formula & space group & case & functional & result \\
\hline
PdAg$_{2}$Ba & Cmcm & - & r²SCAN & volume 24.9 Å³ per atom \\
C$_{6}$H$_{4}$Br$_{2}$O$_{2}$Se & Pc & at 2 GPa & HSE06+D3(BJ) & theoretical smallest direct gap 3.995 eV \\